First-principles data

W2MoO9 [Cmmm, No. 65], +0.8% biaxial strain in the (001) plane | PW91 | cell volume per atom: 16 A^3/atom